First-principles data

Ag2 Cl8 Rb1 Th1 in P-1, #2 by r2SCAN+rVV10 => volume 29 Å³ per atom
Au1 Br1 Cl2 K1 in C2/m, #12 by r2SCAN+rVV10 => electron density of states mass 2.2 m_e, effective density of conduction states at 300 K 8.2e+19 per cm³, distance to the next conduction band 3.30 eV, hole mass 3.1 m_e, hole density of states mass 7.2 m_e, effective density of valence states at 300 K 4.8e+20 per cm³
Ru1 V2 in C2/m, #12 by r2SCAN => states at the Fermi level per eV per atom of its element (V 3d) 0.72, states at the Fermi level per eV per atom of its element (Ru 4d) 0.44
C14H10Cl2Cu2N4 in P21/c, #14 by r2SCAN+rVV10 => calculated least direct gap 0.88 eV